AlN (aluminum nitride), Au$_\text{Al}$, charge +1, spin 3/2, about C3v symmetry, nucleus: N with 4 Al at 1.89 to 1.93 Å, 3.07 Å from the atom with the most spin / PBEsol on HSE06 geometries / isotropic hyperfine parameter A$_{iso}$ of ¹⁴N 1.24 MHz / axial part b of the ¹⁴N hyperfine interaction (A∥ = a$_{iso}$ + 2b) 0.45 MHz / e²Qq/h (¹⁴N) 0.15 MHz / net unpaired spin inside the atomic Voronoi polyhedron 0.040 electrons
h-boron nitride (P6$_3$/mmc, no. 194), B$_\text{N}$-B$_\text{N}$ pair, at the measured lattice, charge +1, spin 1/2, about Cs symmetry, nucleus: N with 3 B at 1.45 Å, 3.56 Å from the atom with the most spin, mean of 2 alike / r2SCAN on HSE06 geometries (remark: in a test radical the isotropic part was over 25% off the all-electron value) / isotropic hyperfine parameter A$_{iso}$ of ¹⁴N 3.60 MHz / axial part b of the ¹⁴N hyperfine interaction (A∥ = a$_{iso}$ + 2b) 1.94 MHz
GaN (gallium nitride), B$_\text{Ga}$-Mg$_\text{Ga}$ pair, charge 0, spin 1/2, about C1 symmetry, nucleus: N with 4 Ga at 1.94 to 1.96 Å, 2.97 Å from the atom with the most spin / HSE06 hybrid DFT / isotropic hyperfine parameter A$_{iso}$ of ¹⁴N 4.37 MHz / axial part b of the ¹⁴N hyperfine interaction (A∥ = a$_{iso}$ + 2b) 2.45 MHz / e²Qq/h (¹⁴N) 0.17 MHz / EFG asymmetry (V$_{xx}$ − V$_{yy}$)/V$_{zz}$ 0.66 / net unpaired spin inside the atomic Voronoi polyhedron 0.043 electrons / atomic s spin population ρ$_s$ (PAW sphere) 0.002 electrons
beta-silicon nitride, Ir$_\text{Si}$, charge -1, spin 1, about Cs symmetry, nucleus: N with 2 Si at 1.66 to 1.67 Å and 1 Ir at 1.94 Å, 1.94 Å from the atom with the most spin / DD-PBE0 on HSE06 geometries (remark: the ground state is unsure) / isotropic hyperfine parameter A$_{iso}$ of ¹⁴N 8.14 MHz / axial part b of the ¹⁴N hyperfine interaction (A∥ = a$_{iso}$ + 2b) -2.54 MHz / e²Qq/h (¹⁴N) -1.58 MHz / net unpaired spin inside the atomic Voronoi polyhedron 0.211 electrons